DFT results

When Sb substituting for Mo (site 2 of 4) in Mo4Se5S3 (Cm) (1 in 8) is calculated with PBE+D3(BJ) (remark: doubtful: the moment doesn't fit the electron count, so bands are partly filled on this k-mesh), the computed HOMO-LUMO gap is 0.000 eV.